First-principles data

## tetragonal LaInSb2 (#123)
r²SCAN+rVV10 results
small-sphere absorption in water over the 400–700 nm range: 19 μm²/μm³
small-sphere absorption in water over the 700–1350 nm range: 2.9 μm²/μm³

## Li2Y2Ge3 (Cmcm)
r2SCAN results
small-sphere absorption in water over the 400–700 nm range: 12 μm²/μm³
small-sphere absorption in water over the 700–1350 nm range: 6.0 μm²/μm³

## tetragonal Pd5Ag2Sn (#139)
r2SCAN results
small-sphere absorption in water over the 400–700 nm range: 19 μm²/μm³
small-sphere absorption in water over the 700–1350 nm range: 3.7 μm²/μm³

## HfNi4Au (F-43m)
r2SCAN results
small-sphere absorption in water over the 400–700 nm range: 18 μm²/μm³
small-sphere absorption in water over the 700–1350 nm range: 3.5 μm²/μm³

## cubic MnCoRhSb (#216)
r2SCAN results
small-sphere absorption in water over the 400–700 nm range: 10 μm²/μm³
small-sphere absorption in water over the 700–1350 nm range: 9.8 μm²/μm³

## Au5Ge2Sb2 (C2/m)
r2SCAN results
small-sphere absorption in water over the 400–700 nm range: 16 μm²/μm³
small-sphere absorption in water over the 700–1350 nm range: 4.5 μm²/μm³

## Ti3IrAl2C (Fd-3m)
r2SCAN results
small-sphere absorption in water over the 400–700 nm range: 15 μm²/μm³
small-sphere absorption in water over the 700–1350 nm range: 6.3 μm²/μm³

## orthorhombic Cu3InS4 (#31)
r2SCAN results
small-sphere absorption in water over the 400–700 nm range: 6.6 μm²/μm³
small-sphere absorption in water over the 700–1350 nm range: 30 μm²/μm³

## rhombohedral SrZn3Sb3 (#148)
r²SCAN+rVV10 results
small-sphere absorption in water over the 400–700 nm range: 7.0 μm²/μm³
small-sphere absorption in water over the 700–1350 nm range: 9.3 μm²/μm³

## MgNi3Al9 (C2/m)
r2SCAN results
small-sphere absorption in water over the 400–700 nm range: 10 μm²/μm³
small-sphere absorption in water over the 700–1350 nm range: 3.1 μm²/μm³

## orthorhombic TlGaGeTe3 (#63)
r²SCAN+rVV10 results
small-sphere absorption in water over the 400–700 nm range: 6.5 μm²/μm³
small-sphere absorption in water over the 700–1350 nm range: 1.0 μm²/μm³

## monoclinic LaPd2Bi2 (#11)
r²SCAN+rVV10 results
small-sphere absorption in water over the 400–700 nm range: 18 μm²/μm³
small-sphere absorption in water over the 700–1350 nm range: 7.5 μm²/μm³

## trigonal SrIn6Sn2 (#164)
r2SCAN results
small-sphere absorption in water over the 400–700 nm range: 7.0 μm²/μm³
small-sphere absorption in water over the 700–1350 nm range: 1.8 μm²/μm³

## rhombohedral Ba2Pd6GeB (#166)
r2SCAN results
small-sphere absorption in water over the 400–700 nm range: 21 μm²/μm³
small-sphere absorption in water over the 700–1350 nm range: 8.8 μm²/μm³

## tetragonal ordered W0.25Mo0.75 (#123)
r2SCAN results
small-sphere absorption in water over the 400–700 nm range: 9.1 μm²/μm³
small-sphere absorption in water over the 700–1350 nm range: 4.8 μm²/μm³

## Au2GaSb (R3m)
r2SCAN results
small-sphere absorption in water over the 400–700 nm range: 11 μm²/μm³
small-sphere absorption in water over the 700–1350 nm range: 2.4 μm²/μm³

## tetragonal HfIr2Si2 (#129)
r2SCAN results
small-sphere absorption in water over the 400–700 nm range: 12 μm²/μm³
small-sphere absorption in water over the 700–1350 nm range: 6.5 μm²/μm³

## V2CrNi9 (P4/mmm)
r2SCAN results
small-sphere absorption in water over the 400–700 nm range: 8.2 μm²/μm³
small-sphere absorption in water over the 700–1350 nm range: 2.7 μm²/μm³

## orthorhombic Ba2SrGa2Sn2 (#71)
r2SCAN results
small-sphere absorption in water over the 400–700 nm range: 13 μm²/μm³
small-sphere absorption in water over the 700–1350 nm range: 4.7 μm²/μm³

## tetragonal Ti3PdC (#140)
r2SCAN results
small-sphere absorption in water over the 400–700 nm range: 13 μm²/μm³
small-sphere absorption in water over the 700–1350 nm range: 5.2 μm²/μm³

## orthorhombic ZrRhPdPt (#47)
r2SCAN results
small-sphere absorption in water over the 400–700 nm range: 7.0 μm²/μm³
small-sphere absorption in water over the 700–1350 nm range: 3.9 μm²/μm³

## orthorhombic tantalum nickel sulfide (#63)
r²SCAN+rVV10 results
small-sphere absorption in water over the 400–700 nm range: 11 μm²/μm³
small-sphere absorption in water over the 700–1350 nm range: 2.9 μm²/μm³

## rhombohedral CaYIn4O8 (#160)
r2SCAN results
small-sphere absorption in water over the 400–700 nm range: 5.3 μm²/μm³
small-sphere absorption in water over the 700–1350 nm range: 12 μm²/μm³

## hexagonal Mg2Rh12P7 (#174)
r2SCAN results
small-sphere absorption in water over the 400–700 nm range: 12 μm²/μm³
small-sphere absorption in water over the 700–1350 nm range: 5.0 μm²/μm³